First-principles data

| compound | space group | functional | remark | magnetic moment [μB per atom] |
|---|---|---|---|---|
| Zr2Si (dizirconium silicide) | I4/mcm, no. 140 | DFT (PBEsol) | - | 0.00 |
| K2Cu4O3 | I-4m2 | HSEsol | - | 0.00 |
| Bi2Se2S | Pnma | DFT (r2SCAN) | - | 0.00 |
| AgScV2Te4 | P2/m | DFT (r2SCAN) | - | 0.00 |
| ordered Mg0.5Zn2.5As2 | I4_1cd, no. 110 | r2SCAN+rVV10 | - | 0.00 |
| Li4ZnP2 | R3m | r2SCAN+rVV10 | - | 0.00 |
| CdZn2As2 | I4_1/acd, no. 142 | DFT (r2SCAN) | - | 0.00 |
| MnOs3B8 | P6_3/mmc, no. 194 | DFT (PBEsol) | - | 0.00 |
| ordered Cd0.6Zn0.4Te0.2Se0.8 | Imm2, no. 44 | r2SCAN+rVV10 | - | 0.00 |
| Ac4As3 | I-43d, no. 220 | r2SCAN+rVV10 | - | 0.25 |
| GeSiS3 | P2_1/c, no. 14 | r2SCAN+rVV10 | - | 0.00 |
| LiPt2Ag2 | R-3m | rev-vdW-DF2 | - | 0.00 |
| SrMg2Mo3O12 | R-3c | DFT (r2SCAN) | - | 0.00 |
| CaGeSi4 | P-3m1, no. 164 | DFT (r2SCAN) | - | 0.00 |
| Sr3La2Al2O7(O2)2 | C2/c, no. 15 | DFT (r2SCAN) | - | 0.00 |
| CaHgO2 | R-3m, no. 166 | r2SCAN+rVV10 | - | 0.00 |
| Rb2Ba2FeNb3O12 | R3m, no. 160 | r2SCAN+U | - | 0.00 |
| V2W2O11 | C2/m, no. 12 | r2SCAN+U | - | 0.00 |
| CuAu2TaSe4 | P-42m, no. 111 | DFT (r2SCAN) | - | 0.00 |
| K4NaCo12Te12 | Cmmm, no. 65 | DFT (r2SCAN) | - | 0.00 |
| IrS2 (iridium(IV) sulfide) | P-3m1, no. 164 | rev-vdW-DF2 | - | 0.00 |
| MgTaCoB6 | Pmma, no. 51 | DFT (r2SCAN) | - | 0.00 |
| Rb2BaSnTe4 | I-42m, no. 121 | r2SCAN+rVV10 | - | 0.00 |
| Re3CoOs | Pmma | DFT (r2SCAN) | the magnetic order is undecided | 0.06 |